compound	space group	functional	result
C18H30Ag6N4O18S2	P-1	r²SCAN+rVV10	average Bader volume per Ag atom 20.8 Å^3; average Bader volume per C atom 8.3 Å^3; average Bader volume per O atom 16.0 Å^3; average Bader volume per N atom 12.0 Å^3; average Bader volume per H atom 4.0 Å^3; average Bader volume per S atom 5.1 Å^3
MoGdRa2O6	I4/mmm	r²SCAN+U shifted to the HSE06 gap	real part of the refractive index at 589 nm with the electric field perpendicular to c 2.30; nc(589 nm) 2.35